First-principles data

Within AM05, the neutral Al self-interstitial in GaAl5N6 (space group Cm, No. 8) (relative to the pure elements, supercell of 36 atoms) (remark: doubtful: it includes the strain energy of another functional's geometry) is found to have a defect formation enthalpy ΔHf of 7.65 eV.

A neutral Zn-on-Cd antisite (site 2 of 2) in MgCd2ZnO4 (space group Pm) (32-atom cell, from the pure elements) was studied in GGA-PBE, where its defect formation enthalpy ΔHf equals -0.80 eV.

Within r²SCAN, a neutral Se interstitial in PdSe2 (space group Pbca) (24-atom cell, Se-rich) (remark: doubtful: it includes the strain energy of another functional's geometry) is found to have a defect formation enthalpy ΔHf of 3.54 eV.

A neutral S vacancy (site 2 of 3) in WMoS3Se (space group P3m1) (24-atom cell, from the pure elements) was studied in PET-OMAD-S+D3(BJ) (machine-learned potential), where its defect formation enthalpy ΔHf equals 3.64 eV.

A neutral Al-site vacancy (site 4 of 4) in ordered AlAs0.75Sb0.25 (space group Cm, No. 8) (32-atom supercell, +1.2% in-plane biaxial strain, (10-10)-oriented in the ordered crystal's frame, pure-element reservoirs) was studied in GGA-PBE (remark: doubtful: it includes the strain energy of another functional's geometry), where its defect formation enthalpy ΔHf equals 2.96 eV.

The neutral P self-interstitial in In3P2As (space group P-3m1, No. 164) (relative to the pure elements, supercell of 24 atoms) was studied in PET-MAD-S 1.6 (machine-learned potential), where its defect formation enthalpy ΔHf equals 0.99 eV.

A neutral Te-on-Sb antisite (site 1 of 3) in BiSb3Te6 (space group P1, No. 1) (relative to the pure elements, supercell of 30 atoms) was studied in PET-OMAD-S+D3(BJ) (machine-learned potential), where its defect formation enthalpy ΔHf equals 0.50 eV.

Within r²SCAN, a neutral F interstitial in NiO (space group R-3m, No. 166) (in the nickel-rich limit, using a cell of 28 atoms) (remark: doubtful: it includes the strain energy of another functional's geometry) is found to have a defect formation enthalpy ΔHf of 3.15 eV.

A neutral O-site vacancy (site 4 of 4) in Ba2LaCu2TlO7 (space group Pmm2, No. 25) (relative to the pure elements, supercell of 26 atoms) was studied in GGA-PBEsol, where its defect formation enthalpy ΔHf equals 2.36 eV.

A neutral Nb-on-Ir antisite in Nb3Ir (space group Pm-3n) (32-atom cell, Nb-rich) was studied in r²SCAN (remark: doubtful), where its defect formation enthalpy ΔHf equals 0.19 eV.

Within GGA-PBEsol, a neutral Al vacancy in D019 YAl3 (space group P63/mmc) (24-atom cell, Al-rich) is found to have a defect formation enthalpy ΔHf of 1.71 eV.

Within GGA-PBE, a neutral Se-on-Sn antisite in a sheet of SnSe2 (in the tin-rich limit, using a cell of 36 atoms) is found to have a defect formation enthalpy ΔHf of 2.04 eV.

Within GGA-PBEsol, a neutral Hf-site vacancy (next to 3 C and 3 N) in CrHf2CN2 (space group P3m1, No. 156) (relative to the pure elements, supercell of 24 atoms) (remark: doubtful) is found to have a defect formation enthalpy ΔHf of 5.08 eV.

Within GGA-PBEsol, the neutral Mg self-interstitial in Mg2Zn2S3Se (space group P3m1, No. 156) (relative to the pure elements, supercell of 32 atoms) is found to have a defect formation enthalpy ΔHf of 1.07 eV.

Within GGA-PBEsol, a neutral Li interstitial in tetragonal SrTiO3 (space group I4/mcm) (40-atom cell, from the pure elements) is found to have a defect formation enthalpy ΔHf of 0.84 eV.

Within r²SCAN, a neutral Ge-site vacancy in MnP-type PdGe (space group Pnma, No. 62) (in the germanium-rich limit, using a cell of 32 atoms) is found to have a defect formation enthalpy ΔHf of 1.18 eV.

A neutral As-on-Sb antisite in In2AlAs2Sb (space group P3m1, No. 156) (relative to the pure elements, supercell of 24 atoms) was studied in r²SCAN (remark: doubtful: it includes the strain energy of another functional's geometry), where its defect formation enthalpy ΔHf equals -0.64 eV.

A neutral Pd vacancy in Fe2PtPd (space group I4/mmm) (32-atom cell, from the pure elements) was studied in TPSS (remark: doubtful: it includes the strain energy of another functional's geometry), where its defect formation enthalpy ΔHf equals 2.17 eV.

Within MACE-MPA-0 (machine-learned potential), a neutral B-on-Ga antisite in calcite-type GaBO3 (space group R-3c, No. 167) (relative to the pure elements, supercell of 40 atoms) is found to have a defect formation enthalpy ΔHf of 1.77 eV.

A neutral Ta-site vacancy in TaSi3C4 (space group P3m1, No. 156) (relative to the pure elements, supercell of 32 atoms) was studied in AM05 (remark: doubtful: it includes the strain energy of another functional's geometry), where its defect formation enthalpy ΔHf equals 3.48 eV.

Within DFT-LDA, a neutral O-site vacancy (site 2 of 8) in CdZnAl4O8 (space group Cm, No. 8) (relative to the pure elements, supercell of 28 atoms) (remark: doubtful: it includes the strain energy of another functional's geometry) is found to have a defect formation enthalpy ΔHf of 6.62 eV.

Within r²SCAN, a neutral Ti-site vacancy in ordered Zr0.5Ti0.5N (space group R-3m, No. 166) (relative to the pure elements, supercell of 32 atoms) (remark: doubtful: it includes the strain energy of another functional's geometry) is found to have a defect formation enthalpy ΔHf of 3.30 eV.

Within r2SCAN+D4, the neutral H self-interstitial in SrGa2H2 (space group P-3m1, No. 164) (relative to the pure elements, supercell of 30 atoms) (remark: doubtful: it includes the strain energy of another functional's geometry) is found to have a defect formation enthalpy ΔHf of 1.10 eV.

A neutral W-site vacancy in WTaSe3Te (space group P3m1, No. 156) (relative to the pure elements, supercell of 24 atoms) was studied in vdW-DF-cx (remark: doubtful: it includes the strain energy of another functional's geometry), where its defect formation enthalpy ΔHf equals 4.34 eV.